## Ni3B on AlGaN2(0001)
r2SCAN with HSE06 band edges results
remark: this method failed its lab check
electron barrier height: 1.96 eV
hole barrier height: 2.22 eV

## VPt2 on Si(111)
r2SCAN with HSE06 band edges results
remark: this method failed its lab check
electron barrier height: 0.75 eV
hole barrier height: 0.37 eV